Computed values

- Cs2HfS3 (space group P2_1/m): PET-OMAD-S+D3(BJ) (machine-learned potential) formation enthalpy -1.64 eV atom⁻¹
- Si2GeN4(010) (space group P2_1/m), 5.9 Å film: PET-OMat-S (machine-learned potential) surface formation energy 2.33 J m-2
- Na2AgBi3S6 (space group P-1), Ag_Na⁰ center, 24-atom cell, from the pure elements: DFT-PBE E_form 2.15 eV
- zinc-blende SnC(110) (space group F-43m), 3.6 Å film, hydrogen-capped: DFT-PBE calculated band gap E_g 2.88 eV